Calculated properties

CdSe$_{2}$O$_{5}$ [C2/c]
functional: r²SCAN+D4
mass density: 4.91 g/cm³
energy above the lowest-energy combination of other phases: -4 meV/atom

Ba2HgTeO6 [Fm-3m]
functional: DFT-r2SCAN
mass density: 7.65 g/cm³
cohesive energy per atom: 4.30 eV per atom

HgSi$_{2}$O$_{5}$ [P2$_{1}$/c]
functional: DFT-r2SCAN
mass density: 4.61 g/cm³
energy above the lowest-energy combination of other phases: 41 meV/atom
cohesive energy per atom: 5.33 eV per atom

Ti$_{4}$NbC$_{3}$N$_{2}$ [I4/mmm]
functional: DFT-r2SCAN
mass density: 5.71 g/cm³
energy above the lowest-energy combination of other phases: 23 meV/atom
cohesive energy per atom: 7.06 eV per atom
electronic DOS g(E$_{F}$): 0.35 per eV per atom

Pb3Hf2S7 [Cmc21]
functional: r²SCAN+rVV10
mass density: 6.82 g/cm³
energy above the lowest-energy combination of other phases: 52 meV/atom
cohesive energy per atom: 4.89 eV per atom

CaPb$_{3}$Dy$_{2}$Ta$_{2}$O$_{12}$ [Pc]
functional: DFT-r2SCAN
mass density: 8.95 g/cm³

HfSiOTe$_{3}$ [Cmmm]
functional: DFT-r2SCAN
mass density: 6.00 g/cm³
energy above the lowest-energy combination of other phases: 166 meV/atom
cohesive energy per atom: 4.56 eV per atom

Pa$_{2}$Te [P4/nmm]
functional: r²SCAN+D4
mass density: 12.61 g/cm³
energy above the lowest-energy combination of other phases: 233 meV/atom
electronic DOS g(E$_{F}$): 1.33 per eV per atom

Cs4CdTe3 [P42/mnm]
functional: r²SCAN+rVV10
mass density: 4.48 g/cm³
energy above the lowest-energy combination of other phases: 74 meV/atom
cohesive energy per atom: 2.58 eV per atom

SrSnS$_{2}$ [Pm]
functional: r²SCAN+rVV10
mass density: 4.46 g/cm³
energy above the lowest-energy combination of other phases: 17 meV/atom
cohesive energy per atom: 4.39 eV per atom

cubic AlP
functional: DFT-r2SCAN
mass density: 2.34 g/cm³
energy above the lowest-energy combination of other phases: -587 meV/atom
cohesive energy per atom: 4.23 eV per atom
measured: density 2.4 g/cm³ (cubic, 300 K), cohesive energy 198 kcal/mol (zincblende)

Ag$_{2}$Mo$_{3}$Te$_{6}$ [P-31m]
functional: r²SCAN+rVV10
mass density: 8.02 g/cm³
energy above the lowest-energy combination of other phases: 137 meV/atom
cohesive energy per atom: 3.69 eV per atom
electronic DOS g(E$_{F}$): 0.14 per eV per atom

Bi$_{6}$CdTe$_{4}$ [P3m1]
functional: r²SCAN+rVV10
mass density: 8.32 g/cm³
cohesive energy per atom: 2.61 eV per atom
electronic DOS g(E$_{F}$): 0.105 per eV per atom

Tm$_{11}$S$_{15}$ [C2/m]
functional: DFT-r2SCAN
mass density: 6.44 g/cm³
energy above the lowest-energy combination of other phases: 19 meV/atom
electronic DOS g(E$_{F}$): 0.16 per eV per atom

MgZnC [F-43m]
functional: DFT-r2SCAN
mass density: 4.67 g/cm³
cohesive energy per atom: 3.30 eV per atom

Ti$_{3}$O$_{4}$ [C2/m]
functional: r²SCAN+U
mass density: 4.51 g/cm³
energy above the lowest-energy combination of other phases: 47 meV/atom

NiIrO$_{3}$ [R-3]
functional: DFT-r2SCAN
mass density: 9.66 g/cm³
energy above the lowest-energy combination of other phases: 127 meV/atom
cohesive energy per atom: 4.95 eV per atom
electronic DOS g(E$_{F}$): 0.34 per eV per atom

Cs2TlInSb2 [C2/c]
functional: r²SCAN+rVV10
mass density: 5.70 g/cm³
energy above the lowest-energy combination of other phases: -5 meV/atom
cohesive energy per atom: 2.50 eV per atom

Ru$_{2}$B$_{3}$ [P6$_{3}$/mmc]
functional: DFT-r2SCAN
mass density: 8.25 g/cm³
energy above the lowest-energy combination of other phases: 104 meV/atom
cohesive energy per atom: 6.49 eV per atom
electronic DOS g(E$_{F}$): 0.31 per eV per atom
measured: density 8.32 g/cm³ (hexagonal, theoretical density from lattice)

ordered In$_{0.8}$Al$_{0.2}$N [Cmc2$_{1}$]
functional: r²SCAN+rVV10
mass density: 6.48 g/cm³
energy above the lowest-energy combination of other phases: 19 meV/atom
cohesive energy per atom: 4.27 eV per atom

LiPd2Cu2 [I4/mmm]
functional: DFT-r2SCAN
mass density: 9.01 g/cm³
energy above the lowest-energy combination of other phases: 31 meV/atom
cohesive energy per atom: 3.73 eV per atom
electronic DOS g(E$_{F}$): 0.26 per eV per atom

Hf3TeSe5 [P31m]
functional: r²SCAN+rVV10
mass density: 7.38 g/cm³
energy above the lowest-energy combination of other phases: 7 meV/atom
cohesive energy per atom: 5.45 eV per atom

C40 TaSi$_{2}$ [P6$_{2}$22]
functional: DFT-r2SCAN
mass density: 9.11 g/cm³
energy above the lowest-energy combination of other phases: -104 meV/atom
cohesive energy per atom: 6.22 eV per atom
electronic DOS g(E$_{F}$): 0.31 per eV per atom
measured: density 9.1 g/cm³ (ceramic, 298 K)

FeTiO$_{3}$ [P-1]
functional: r²SCAN+U
mass density: 4.74 g/cm³
energy above the lowest-energy combination of other phases: -15 meV/atom
measured: FeTiO3 (rhombohedral, R-3): density 4.72 g/cm³ (298 K)